First-principles data

PET-OMAD-S (machine-learned potential) gives CuIn4 in Ccce a lowest optical phonon at the zone centre (negative if imaginary) of 27.39 cm⁻¹.